First-principles data

According to HSE06, a Pd dopant on a Sc site (PdSc) in ordered Sc<sub>0.125</sub>Al<sub>0.875</sub>N (Cm, no. 8) (an ordered alloy) has a shortest Pd–N bond length, q = +2 of 1.95 Å, a palladium displacement from the lattice site in the +2 charge state of 0.08 Å, a shortest Pd–N bond length, q = +1 of 1.99 Å, a palladium displacement from the lattice site in the +1 charge state of 0.03 Å, a shortest Pd–N bond length, q = 0 of 2.06 Å and a palladium displacement from the lattice site in the 0 charge state of 0.06 Å.